DFT results

interstitially incorporated Be in amorphous W64B20N16, relaxed from the largest voids, mean over sites by RPBE on r²SCAN geometries (remark: not checked against measurements; a learned potential made the glass) => incorporation energy with respect to bulk Be -0.26 eV
reaction of SiH2(OH)-SiH3 with H2O2/HCl in water (Si-Si bond oxidation, silicon cluster model), 3 further explicit waters, etchant at 1 mol/L, its parts already together, multistep oxidation by PBE0-D3(BJ)/SMD//B3LYP-D4 (remark: this method missed its lab check) => ΔG(separated reactants → reactant complex) at 25 °C 14.0 kJ/mol, Gibbs free energy of the first transition state (Si-O bond formation and H transfer) relative to the separated reactants at 25 °C 38.7 kJ/mol, ΔG of the first intermediate (adduct) vs. separated reactants at 25 °C 40.5 kJ/mol, ΔG(separated reactants → adduct Int2) at 25 °C 42.7 kJ/mol, Gibbs energy of the third transition state relative to the separated reactants (2 Si-O bonds form, Si-Si breaks, O-O breaks and H transfer, 25 °C) 81.9 kJ/mol, Gibbs free energy of the product complex relative to the separated reactants at 25 °C -511.1 kJ/mol